Computed values

| crystal | space group | theory | calculated VBM–CBM gap [eV] |
|---|---|---|---|
| InSbO4 | P21212 | r2SCANh | 2.65 |